DFT results

magnesium oxide [Fm-3m], hydrogen–boron defect pair (H_{i}–B_{Mg}), charge +2, atom: Mg with 6 O at 1.99 to 2.18 Å and 1 B at 2.42 Å, 2.4 Å from the defect by r2SCAN ΔSCF (remark: such values missed their lab check, which had only other elements; the frozen core may make Mg's shifts 10 to 20% too large) -> binding-energy shift of the Mg 2p photoemission peak from its position in the defect-free material 1.07 eV, initial-state contribution to the Mg 2p core-level shift relative to the perfect crystal 1.08 eV, final-state term of the Mg 2p CLS (referenced to the defect-free bulk) -0.01 eV
IGZO [P2/m], zinc–magnesium defect pair (Zn_{Ga}–Mg_{Zn}), Ga and Zn ordered in rows, charge -1, atom: Mg with 5 O at 1.94 to 2.12 Å, part of the defect by r2SCAN ΔSCF (remark: such values missed their lab check, which had only other elements; the frozen core may make Mg's shifts 10 to 20% too large) -> Mg 2p XPS chemical shift vs. Mg on the Zn site (q = 0) -0.55 eV, initial-state term of ΔEB(Mg 2p) (reference: Mg on the Zn site, defect charge 0) -0.54 eV, final-state component of the Mg 2p CLS (vs. Mg_Zn with q = 0) -0.01 eV